Calculated properties

Calculations on W2Ta5Mo [P4/mmm] with GGA-PBEsol (remark: doubtful) yield a refractive index at 589 nm of 2.742.